Simulation summary

* the aqueous cleavage of the Al-P bond of Al(OH)2(H2O)-PH2 (a cluster model of AlP) by HCl, 3 further explicit waters, etchant at 1 mol/L, its parts already together, a path on which the metal first binds the new group: ωB97M-V/SMD//B3LYP-D4 (remark: this method missed its lab check; in ωB97M-V/SMD it lies below a neighboring minimum, so is no barrier from that side; includes the metal's uptake of water; the metal may hold too few waters) relative Gibbs energy of TS3 (Al-P scission, 25 °C, separated reactants = 0) -76.6 kJ/mol
* the gas-phase abstraction Al(CH3)2Cl + GeH3 → Al(CH3)2 + GeH3Cl: collision-limit rate theory on PW6B95-D3(BJ)//ωB97X-D3(BJ) (remark: no saddle was found, and the real rate may be far lower) upper bound on log10 k_HPL at 100 °C (k in cm³/molecule/s) -23.8, upper bound on log10 k_HPL at 200 °C (k in cm³/molecule/s) -20.8, upper bound on log10 k_HPL at 300 °C (k in cm³/molecule/s) -18.8, upper bound on log10 k_HPL at 400 °C (k in cm³/molecule/s) -17.3
* Si₀.₅Ge₀.₅(100)-(2×1), with one Cl on each dimer atom, etch step H(g) → H (on the site's own Si), with the surface's Si-Ge parted (the first reaction of H• near the Si-Ge back bond of (*Ge)(*GeCl)(*Si)SiCl), 1.22 nm² cell: HSE06-D3(BJ)//r2SCAN+rVV10 (remark: this method missed its lab check on barriers; another bond may react more easily; one random arrangement of the alloy; semilocal DFT tends to lower or remove radicals' barriers; the saddle may be that of another motion) forward activation barrier starting from the adsorbed reactant 0.02 eV, transition-state energy relative to the separated reactants -0.01 eV, backward reaction barrier 1.29 eV, overall activation energy, taken as the largest climb from any state to a later one 0.02 eV
* fluorinated monoclinic ZrO₂(-111), with 18.0 F per nm², etch step *ZrF4 + *O + HF(g) + HF(g) → *ZrF4-F + *O-H + HF(g) (HF splitting its H-F bond over ZrF4 and O, with a second HF as the proton's relay), at a site with one Zr that starts bonded to O at 1.97, O at 1.99, O at 2.24, F at 2.02, F at 2.07, F at 2.16 and F at 2.36 Å, 1.33 nm² cell: HSE06-D3(BJ)//r2SCAN+rVV10 (remark: the surface is metastable, as it has a lower form) calculated thin-slab E_gap incl. surface states after reaction and desorption of any volatile product 5.76 eV, slab HOMO energy vs. vacuum after reaction, with any gas-phase product removed -10.62 eV
* an extra Fe atom in organosilicate glass (SiCOH) with one methyl group to each Si, charge +1, mean over cells: PBEsol on r2SCAN geometries (remark: not checked against measurements; the glass is a bond-switching model) energy barrier to migrate 10 Å from the most stable site 0.90 eV
* bare Ge(100) p(2×2) surface with tilted dimers, Cl atom (in Cl2Ge; bonded to Ge, and to Ge of the surface; one of 2 alike) of reacted GeCl4 (split into Cl2Ge (on Ge) and 2 × Cl (on Ge)), coverage 0.78 per nm²: HSE06 ΔSCF on r2SCAN+rVV10 geometries (remark: its lab check passed, but had no case like this; other products may be lower) binding energy E_b of the chlorine 2p3/2 level with respect to the vacuum level of the surface without adsorbates (calibrated to one measured line) 203.72 eV
* a-SiO₂ (4.1 OH/nm²), band of the antisymmetric Si-O stretch of O bonded to two Si (one mode per cell) at the reacting site after the step O-H* + SiMe3(OMe) → O-SiMe2(OMe)* + CH4, 1.5 nm² cell: PBEsol (remark: one small patch, and a learned potential made the glass; the product may have lower forms) average bond length for the stretching mode 1.630 Å
* bare wurtzite ZnO(10-10), ordered monolayer of the thiol C11H22S (R-SH → RS* + H*, R = undec-10-enyl, H* on a surface anion), 4.47 molecules per nm², 3 per cell: rev-vdW-DF2 (remark: this kind of calculation missed its lab check; such changes were mostly too negative) work function change upon coating (vacuum level shift, no band bending) -0.43 eV
* a-InGaZnO (In:Ga:Zn = 2:1:2), O atom (bonded to 3 In; 2.54 Å from the defect) at an O vacancy (charge 0; the missing O was bonded to 3 In and 1 Zn; nearest metals In at 1.7 Å, Zn at 1.8 Å, In at 2.1 Å, In at 2.6 Å and Zn at 3.5 Å): HSE06 on r2SCAN geometries (remark: such values missed their lab check; a learned potential made the glass) ¹⁷O quadrupole coupling constant (C_Q) 4.59 MHz
* Sn interstitial in a-LaAlO₃, charge +4, Fermi level at mid-gap, mean over cells' lowest sites: r2SCAN+rVV10 on r2SCAN geometries (remark: not checked against measurements; a learned potential made the glass) dissolution energy relative to bulk Sn 1.44 eV, solution energy relative to a free Sn atom -1.95 eV
* cubic RhAl (Pm-3m), Rh-site Pt: r2SCAN (remark: not checked against measurements) solution energy of Pt relative to bulk Pt and bulk Rh 0.56 eV
* hexagonal La₂O₃ (P-3m1), complex of O-site F and a missing O atom, charge -2, spin 3/2, on the O site with 6 La at a mean 2.73 Å and the O site with 4 La at a mean 2.39 Å, about Cs symmetry, nucleus: O with 4 La at 2.35 to 2.46 Å, 5.98 Å from the atom with the most spin: HSE06 (remark: the ground state is unsure) smallest-magnitude principal value of the ¹⁷O hyperfine tensor -2.35 MHz, oxygen-17 hyperfine interaction tensor eigenvalue with the middle absolute value -2.38 MHz, largest-magnitude principal value of the ¹⁷O hyperfine tensor -3.16 MHz, core-polarization contribution to the ¹⁷O isotropic hyperfine coupling constant 0.14 MHz
* IrO2 (P42/mnm), Hf migration by the vacancy mechanism, on Ir's site, paired with a vacancy of Ir: r2SCAN (remark: not checked against measurements; a structure wasn't relaxed in its final electronic state) binding energy of the solute–vacancy pair (positive values mean binding) 0.10 eV
* orthorhombic TiSi₂ (Cmcm), vacancy-assisted Co migration, on Si's site, paired with a vacancy of Si, axes a < c < b: r2SCAN (remark: not checked against measurements) binding energy of the solute–vacancy pair (positive values mean binding) -0.18 eV
* bare (0001) β-Si₃N₄, surface Si atom (bonded to H and 3 N; 0.2 Å below the adsorbate-free surface's top heavy atom; one of 2 alike) beside reacted Si2H6 (split into SiH2 (on N and Si), H (on Si) and SiH3 (on N and Si)), coverage 0.67 per nm²: r2SCAN on r2SCAN+rVV10 geometries (remark: the surface is metastable, as it has a lower form; other products may be lower) initial-state Bader charge of Si (no core hole) 2.96 e, Bader charge of Si with the core hole (hole charge included) 2.68 e, initial-state ΔBE(Si 2p3/2) range across like atoms (max − min) 0.31 eV
* As₂Se₃ (amorphous), reaction Se-Se + HF → Se-F + H-Se of one molecule with one Se-Se bond, at one 2.35 Å bond picked for a low transition state, for a low product and as typical, with the attacked Se bonded to 1 Se and 1 As, and the leaving Se to 1 Se and 1 As at an angle of 101° to the bond, in the product: r2SCAN+rVV10 (remark: a learned potential made the glass; other bonds change too; the attacked bond doesn't fully break) Bader effective charge of the Se being attacked 0.02 e, leaving Se Bader charge 0.06 e, q_Bader(F of the molecule) -0.72 e, transferred-H Bader charge -0.01 e
* ZrSiO4 (I41/amd), N on O's site next to a vacancy of O, charge 0, spin 1/2, about Cs symmetry, nucleus: Zr with 1 N at 2.11 Å and 7 O at 2.14 to 2.34 Å, 3.55 Å from the atom with the most spin: DD-PBE0 on HSE06 geometries (remark: this charge is never the stable one; the isotropic part is numerically unsure by about 3 MHz; the isotropic part lacks core polarization) ⁹¹Zr isotropic hyperfine coupling constant -39.7 MHz
* SiCl₄ on Rh(100): detailed balance with unit sticking on optB88-vdW//rev-vdW-DF2 (remark: the same calculation in rev-vdW-DF2 missed its lab check on binding energies) log10(k_des/s⁻¹) at 200 °C 8.7, log10(k_des/s⁻¹) at 300 °C 9.8, log10(k_des/s⁻¹) at 400 °C 10.6
* the gas-phase dissociative electron attachment e⁻ + SbMe2Ph → SbMe2 + Ph⁻: B2GP-PLYP-D3(BJ)//ωB97X-D3(BJ) (remark: not checked against measurements) thermodynamic threshold (T = 0 K) 1.96 eV
* P diffusion along the symmetric tilt grain boundary of hcp Ru with boundary plane (11-23) and tilt axis [1-100]: PBEsol (remark: the same calculation in r2SCAN missed its lab check) ΔE_seg (reference: most stable solute site in bulk Ru, negative = segregation favored) -1.69 eV
* zinc-blende GaSb (F-43m), Er on Ga's site, neutral, Er relaxed off the site, like an interstitial beside a vacancy, 1e20 defects/cm³: r2SCAN + T-matrix and Boltzmann transport (remark: this method missed its lab check) phonon thermal conductivity k_ph at 300 K for a Casimir length of 20 nm 2.75 W/(m·K), phonon thermal conductivity k_ph at 300 K for a Casimir length of 100 nm 4.39 W/(m·K), phonon thermal conductivity k_ph at 300 K for a Casimir length of 1000 nm 6.75 W/(m·K)
* Cu(hfac)(cod)* → Cu(cyclo[CCH₂CH₂CHCHCH₂CH₂CH])(hfac)* + H* step on the aluminum-terminated θ-CuAl₂(001) surface precovered with 3.8 C₂H₅ per nm², 1.83 nm² cell, cod: 1,5-cyclooctadiene, hfac: hexafluoroacetylacetonate: r2SCAN+rVV10//rev-vdW-DF2 (remark: the same calculation in rev-vdW-DF2 missed its lab check on clean surfaces' barriers; the barrier may be too high, as the path starts above the reactants' lowest state; the surface itself rearranges; the layer rearranges into a higher form than its reference, and a lower one may exist; the clean surface was searched harder than the layer; it binds differently on the clean surface) transition-state destabilization relative to the clean surface, both energies referenced to the gas (positive = less stable) 0.58 eV
* a-InGaZnO (In:Ga:Zn = 3:2:1), O atom (bonded to 2 In and 1 Ga; 3.14 Å from the defect) at an O vacancy with one H 2.8 Å away (charge -1; as H on metal; the missing O was bonded to 4 In; the metals nearest to the vacant site are In at 1.7 Å, In at 2.0 Å, In at 2.2 Å, In at 2.4 Å and Ga at 3.4 Å): LAK on r2SCAN geometries (remark: such values missed their lab check; a learned potential made the glass; it may ionize in a larger cell; metals trap two of the electrons, and in HSE06 such forms are almost never as stable as charge +1) ¹⁷O quadrupole coupling constant (C_Q) 4.43 MHz
* hexagonal WC (P-6m2), W-site La, rich limits set by the pure elements or spontaneous vacancies, ignoring other compounds: RPBE on r2SCAN geometries (remark: not checked against measurements; may not be converged with the cell's size) defect formation energy of dissolved La, W-rich chemical potentials, bulk La reference 6.82 eV, defect formation energy of dissolved La, C-rich chemical potentials, bulk La reference 6.42 eV